HSE06 on r²SCAN geometries gives an In atom (bonded to 6 O; 3.91 Å from the defect) (the lower in coupling of 2 such) at an O vacancy holding one H (charge -1; as H on metal; the missing O was bonded to 2 In and 2 Zn; nearest metals In at 2.0 Å, Zn at 2.0 Å, In at 2.5 Å, Zn at 2.8 Å and Ga at 3.6 Å) in amorphous InGaZnO<sub>4</sub> (remark: such values missed their lab check, which had only other elements; a learned potential made the glass; it may ionize in a larger cell; metals trap two of the electrons, and in HSE06 such forms are almost never as stable as charge +1; the sign means little, as η is near 1) a quadrupole coupling constant C_Q of ¹¹⁵In of 113 MHz.
HSE06 on r²SCAN geometries predicts that an In atom (bonded to 7 O; to 6 O without the defect; 2.71 Å from the defect) at interstitial H (charge -1; as a hydroxyl; nearest metals Ga at 2.4 Å, In at 2.7 Å, In at 2.7 Å, In at 2.8 Å and In at 2.8 Å) in amorphous 2:1:1 indium-gallium-zinc oxide (remark: such values missed their lab check, which had only other elements; a learned potential made the glass; metals trap two of the electrons, and in HSE06 such forms are almost never as stable as charge +1) has a quadrupole coupling constant C_Q of ¹¹⁵In of -151 MHz.